Computed values

SiHOCH3 adsorbed on Si-terminated ZrSi2(021) (axes c < a < b); rev-vdW-DF2; adsorbate Si–H bond length: 1.50 Å
gas-phase ion-pair production with cation rearrangement (e⁻ + C₆F₁₂O → CF₃CFC(O)CF(CF₃)₂⁺ + F⁻ + e⁻), parent molecule: perfluoro(2-methyl-3-pentanone); r2SCAN-D4//ωB97X-D3(BJ) (remark: not checked against measurements); thermochemical onset at 0 K: 10.43 eV
β-SiC, Co-for-C substitution (Co_C), 1×10²⁰ cm⁻³ defects in the +1 charge state, Co displaced on relaxation into an interstitial–vacancy-like pair, without phonon–carrier scattering; PBEsol (partly with r2SCAN force constants) + T-matrix and Boltzmann transport (remark: the same calculation in r2SCAN missed its lab check on dopants that give free carriers; the defect's scattering is probably a little low; from a small supercell, whose images affect the defect strongly; rough, as a distortion around the defect is nearly unstable); average defect scattering rate of 2 THz phonons from the force-constant difference alone: 9.5 ns⁻¹; average defect scattering rate of 3 THz phonons from the force-constant difference alone: 440 ns⁻¹; average defect scattering rate of 4 THz phonons from the force-constant difference alone: 40 ns⁻¹; average defect scattering rate of 6 THz phonons from the force-constant difference alone: 57 ns⁻¹; average defect scattering rate of 8 THz phonons from the force-constant difference alone: 140 ns⁻¹; average defect scattering rate of 12 THz phonons from the force-constant difference alone: 140 ns⁻¹
amorphous 2:3:1 indium-gallium-zinc oxide, Ga atom (neighbours O at 1.84, 1.85, 1.89 and 1.92 Å; nearest metal Zn at 3.03 Å; 4.39 Å from the defect) at an O vacancy (charge +1; the missing O was bonded to 1 In and 2 Ga; nearest metals Ga at 1.8 Å, Ga at 2.0 Å, In at 2.3 Å, Ga at 3.4 Å and Zn at 3.6 Å); LAK on r2SCAN geometries (remark: not checked against measurements; a learned potential made the glass; the isotropic part lacks core polarization; this form is never the stable one in HSE06); a_iso for ⁶⁹Ga: 76.9 MHz; principal ⁶⁹Ga hyperfine coupling constant of smallest magnitude: 74.2 MHz; gallium-69 principal hyperfine parameter A of intermediate magnitude: 74.4 MHz; ⁶⁹Ga hyperfine principal value (largest in magnitude): 82.1 MHz
oxidation of the Si–Si bond in the silicon cluster model SiH₂(OH)–SiH₃ by aqueous peracetic acid, 3 extra explicit H2O, [etchant] = 1 M, multistep oxidation pathway; ωB97M-V/SMD//B3LYP-D4 (remark: this method missed its lab check); electronic energy ΔE of the prereaction complex referenced to the free reactants: -35.1 kJ mol⁻¹; electronic energy ΔE of transition state 1 (2 hydrogen transfers and Si–O bond formation) referenced to the free reactants: 15.2 kJ mol⁻¹; electronic energy of the intermediate adduct with respect to the isolated reactants: 9.5 kJ mol⁻¹; electronic energy of the second transition state relative to the separated reactants (Si-O forms, Si-Si breaks and O-O breaks): 22.3 kJ/mol; E_elec(PC) rel. to isolated reactants: -586.2 kJ mol⁻¹
loss of one H atom from adsorbed CNH to the Al/Ir-terminated IrAl(110) surface, leaving CN* and H*; r2SCAN+rVV10//rev-vdW-DF2 (remark: the same calculation in rev-vdW-DF2 missed its lab check); barrier height from the adsorbed reactant to the transition state: 1.00 eV
Lu-substituted GaN in the layered hexagonal phase, kept flat, with Lu at 16.7% cation-site occupancy, εxx = εyy = 0% referred to the wurtzite phase's (0001) plane, one SQS realization, Ga₄₀Lu₈N₄₈; r2SCAN+rVV10; V/N_cation: 23.30 Å³; unit-cell c/a ratio: 1.546; average in-plane stress (positive = tensile, negative = compressive): -17.7 GPa
Ta-substituted Al₃Ti(110) (Al-terminated, one Al → Ta, site depth 5.4 Å); BEEF-vdW on rescaled rev-vdW-DF2 geometries (remark: the same calculation in rev-vdW-DF2 missed its lab check on pure metals); substitutional formation energy E_form (Ta supplied by solid tantalum, Al removed to solid aluminum): 1.28 eV
cubic AlSb (#216), shear displacement of 1/2[11̄0] across the (111) slip plane, shuffle plane, 3% compression along the slip-plane normal, work done against that constant stress included; PBEsol on r2SCAN geometries (remark: not checked against measurements); unstable SFE with both in-plane and out-of-plane relaxation: 672 mJ/m²
solid Pd(C9H5F5NO)2 (C9H5F5NO has SMILES [O-]C(=Cc1ccccn1)C(F)(F)C(F)(F)F), molecular solid, P21/c, 2 f.u. per primitive cell; r2SCAN-D4//rev-vdW-DF2 (remark: the same calculation in rev-vdW-DF2 missed its lab check on differences between like compounds); vibrationless sublimation energy Δ_subE at 0 K: 154.4 kJ mol⁻¹; sublimation enthalpy at 298 K from the static energy with a −2RT correction: 149.4 kJ mol⁻¹; D4 vdW part of the vibrationless sublimation energy: 97.5 kJ mol⁻¹
Al-terminated CsCl-type NiAl(111) under a thin melt-quenched SiO2 layer, layer atom density 40 per nm², sample mean (N = 2), simulation cell area 128 Å²; DFT-r2SCAN (remark: not checked against measurements; a learned potential made the layer); fraction of reflected electrons with conserved in-plane wavevector: 0.34; electron interband reflection coefficient: 0.15
clean Si(001)-2×1, band of the antisymmetric Si-H stretch of SiH2 bonded to two Ge (one mode per cell) at the reacting site after the step SiH2(g) → SiH2* (at the two atoms of one dimer (bare Ge and bare Ge)), 2.4 nm² cell; DFT-PBEsol (remark: the product may have lower forms); mean internuclear distance r of the bonds taking part in the stretch: 1.498 Å